Calculated properties

α-cristobalite SiO2(101) slab bearing 4.9 single silanols (≡Si-OH) per square nanometer of surface, band of the bend of OH bonded to Si (one mode per cell) at the reacting site before the step O-HfCl(OH)2* + H2O → O-Hf(OH)3* + HCl (earlier: HfCl4 binds at O-H and loses Cl as HCl, then H2O replaces the grafted group's Cl with OH, releasing HCl (twice)), 1.6 nm² cell by rev-vdW-DF2 (remark: not checked against measurements) -> out-of-plane IR intensity per cell 34 km/mol